Calculated properties

Hg2AsBr in P3m1, no. 156 / PET-MAD-S 1.6 (machine-learned potential) / formation energy -0.22 eV per atom
CaSrHf2O6 in P4/mmm / DFT-r2SCAN (remark: doubtful: it includes the strain energy of another functional's geometry) / formation energy -3.65 eV per atom
BaPbOS in R3m, no. 160 / revTPSS (remark: doubtful: it includes the strain energy of another functional's geometry) / formation energy -1.50 eV per atom
InGaNAs in Cm, no. 8 / DFT (LDA) / formation energy -0.13 eV per atom
HfMoTe4 in Pm / DFT (LDA) (remark: doubtful: it includes the strain energy of another functional's geometry) / formation energy -0.43 eV per atom
TaSbO in P2_1/c, no. 14 / DFT-PBEsol / formation energy -1.04 eV per atom
Cr5VC4 in P-3m1 / DFT-PBEsol / formation energy -0.07 eV per atom
K2TeBrF6 in Fm-3m, no. 225 / DFT-PBEsol / formation energy -1.95 eV per atom